m-ZrO2, carbon interstitial (C_i), net spin moment: 0 μB for charge 0, 1 μB for charge -1, metastable defect configuration for charge 0 by HISS (remark: one charge is never the lowest (negative U); a lower electronic state was found; such values missed their lab check) => vertical emission energy if radiative (electron capture at charge 0) 0.34 eV, vertical photoionization energy (electron release from charge -1) 3.46 eV
ordered Hf0.5Zr0.5O2 [Pc], hafnium-site rhodium (Rh_Hf), μ_tot(q = 0) = 1 μB, μ_tot(q = -1) = 0 μB by HSE06 (remark: the host also self-traps holes; such energies were too low in their lab check) => vertical emission energy if radiative (hole capture at charge -1) 1.03 eV, vertical photoionization energy (hole release from charge 0) 2.84 eV